- Cu3SbTe4 (space group I-42m, No. 121), Cu-site Ag (site 2 of 2), 1 out of 12: MS1 (remark: doubtful: it includes the strain energy of another functional's geometry) ΔE_sub 0.1 eV
- α-cristobalite GeO2 (space group P41212, No. 92), Ge-site Pd, 1 out of 8: HSE ΔE_sub 7.1 eV
- ordered In0.25Ga0.5Al0.25As (space group Pmm2, No. 25), Ga-site Fe (site 1 of 2), 1 out of 8: LDA (remark: doubtful: it includes the strain energy of another functional's geometry) ΔE_sub 2.2 eV
- hexagonal Mg3BN3, N-site Se (5-fold site), 1 out of 24: PET-OMat-S (machine-learned potential) ΔE_sub 0.9 eV
- AgHg2AlS4 (space group I-42m), Pb substituting for Ag, 1 in 5: LDA (remark: doubtful: it includes the strain energy of another functional's geometry) ΔE_sub 0.7 eV
- Mg5In (space group C2/m, No. 12), Mg-site Zn (site 3 of 3), 1 out of 45: HSE ΔE_sub 0.1 eV
- ZrNi5As (space group P4/mmm), Sn substituting for As, 1 in 4: GGA-PBEsol ΔE_sub 1.2 eV
- BaCu4As2 (space group R-3m, No. 166), As-site Sn, 1 out of 8: HSE ΔE_sub 1.2 eV
- SnS2 (space group I41/amd), Ru substituting for Sn, 1 in 8: r2SCAN+D3(BJ) ΔE_sub 0.9 eV
- TaPO5 (space group P4/nmm, No. 129), P-site As, 1 out of 8: rev-vdW-DF2 (remark: doubtful: it includes the strain energy of another functional's geometry) ΔE_sub 4.4 eV
- ordered CaGa0.5Al0.5 (space group Cmcm, No. 63), Ga-site Pb, 1 out of 8: BEEF-vdW (remark: doubtful: it includes the strain energy of another functional's geometry) ΔE_sub 0.3 eV
- ordered In0.8Al0.2As0.2Sb0.8 (space group P1, No. 1), In-site Pb (site 4 of 4), 1 out of 12: GGA-PBEsol (remark: doubtful) ΔE_sub 0.9 eV